Simulation summary

We ran r²SCAN+rVV10 on polar orthorhombic (Pca21) Hf0.5Zr0.5O2 with Sr on 3.12% of the cation sites and compensating vacancies on 1.56% of the O sites ((111) film at +1% biaxial strain, one quasi-random Zr16Hf15SrO63 cell) (remark: not checked against measurements) and found that its cell length a is 5.283 angstrom, its unit-cell edge b is 5.068 angstrom and its lattice constant c is 5.103 angstrom.
When H_i defect in amorphous Ga-Zn oxide, cation ratio Ga:Zn = 2:1 (averaged across sites) is calculated with r²SCAN + transition-state theory (remark: a learned potential made the glass; not checked against measurements), the log₁₀ Γ (Γ in s⁻¹), minimum-barrier hop from metal-bonded H to hydroxyl, charge -1, T = 100 °C is -6.2, the log₁₀ Γ (Γ in s⁻¹), minimum-barrier hop from metal-bonded H to hydroxyl, charge -1, T = 250 °C is -0.7 and the log₁₀ Γ (Γ in s⁻¹), minimum-barrier hop from metal-bonded H to hydroxyl, charge -1, T = 400 °C is 2.4.
We ran DD-PBE0 on HSE06 geometries on an oxygen–indium divacancy in InGaZnO4 (indium gallium zinc oxide) (space group P2/m, #10) (Ga and Zn ordered in rows, charge 0, spin 1/2, on the In site with 6 O at a mean 2.19 Å and the O site with 3 In and 1 Zn at a mean 2.12 Å, about Cs symmetry, nucleus: In with 6 O at 2.15 to 2.21 Å, 3.82 Å from the atom with the most spin) (remark: the isotropic part lacks core polarization) and found that its Fermi contact hyperfine parameter a of ¹¹⁵In is -2.10 MHz and its anisotropic ¹¹⁵In hyperfine interaction constant b (A∥ = a + 2b) is 0.39 MHz.
When Ge-substituted AlN in the zinc blende structure, 18.8% of cation sites, charge-balanced by empty cation sites (6.25% of cation sites) (fully relaxed Al36Ge9N48 supercell, one special quasi-random structure) is calculated with r²SCAN+rVV10 (remark: not checked against measurements), the relative energy (wurtzite phase = 0) is 55.6 meV per formula unit.